Computed values

Compound  Space group  Case  Method  Remark  Result
K3Na2PuO6  C2/m  -  r2SCAN  -  energy above hull 8 meV/atom; cohesive energy 4.21 eV/atom; density 4.54 g/cm³; formation energy with spin-orbit coupling -2.181 eV/atom
TaAlGe  Fdd2  -  r2SCAN  -  states at Fermi level with spin-orbit coupling 0.27 per eV per atom
ErRh3B2  P6/mmm  -  r2SCAN  metallic, and in good metals electrons carry most of the heat  bulk over shear modulus 1.99; longitudinal sound speed 6.01 km/s; transverse sound speed 3.29 km/s; mean sound speed 3.67 km/s; Debye temperature 466 K; minimum lattice thermal conductivity 1.3 W/(m K)
TlPuO₃(SeO₃)  P1  -  r2SCAN shifted to the HSE06 gap  -  calculated onset above band gap 0.04 eV; onset of direct absorption at 10 per μm 2.69 eV; direct absorption at 589 nm 0.00 per μm; efficiency of an ideal solar cell 0.5 μm thick by direct absorption 11.8 %
La₂SnTe  R3̄m  119Sn nuclear gamma resonance (NGR) spectrum  r2SCAN+rVV10  -  isomer shift against CaSnO3 or SnO2 (Sn) 1.99 mm/s; quadrupole splitting (Sn) -0.06 mm/s; field gradient Vzz (Sn) 0.67 ×10²¹ V/m²; field gradient's asymmetry (Sn) 0.00
Sc3Pu(BO3)4  C2  -  r2SCAN  -  energy above hull 6 meV/atom; cohesive energy 6.94 eV/atom; density 4.64 g/cm³; formation energy with spin-orbit coupling -3.229 eV/atom
Zr₂RuGa₃  P6₃/mmc  -  r2SCAN  -  shear modulus 88.2 GPa; Young's modulus 221 GPa; Poisson ratio 0.26; density 8.17 g/cm³; hydrostatic bulk modulus 150 GPa; universal anisotropy index 0.23
LaMnSi₂  Cmcm  -  r2SCAN  -  mean Bader basin volume (La) 21.7 Å³; mean Bader basin volume (Mn) 14.3 Å³; mean Bader basin volume (Si) 21.2 Å³
CoAs₂O₆  P3̄1m  -  r2SCAN+U shifted to the HSE06 gap  -  onset of direct absorption at 1 per μm 4.68 eV; calculated onset above band gap 0.61 eV; onset of direct absorption at 10 per μm 5.18 eV; direct absorption at 589 nm 0.00 per μm; efficiency of an ideal solar cell 0.5 μm thick by direct absorption 0.0 %
VPt5P  P4/mmm  -  r2SCAN  -  permittivity at 633 nm (ε1) 11; permittivity at 633 nm (ε2) 30
BaPtSbO₆  P312  -  r2SCAN  -  mean Bader basin volume (Ba) 26.2 Å³; mean Bader basin volume (Pt) 12.1 Å³; mean Bader basin volume (Sb) 9.3 Å³; mean Bader basin volume (O) 15.4 Å³
Rb2NaMgF6  Fm-3m  -  r2SCAN  -  magnetisation 0.077 T; spin polarisation at Fermi level -100 %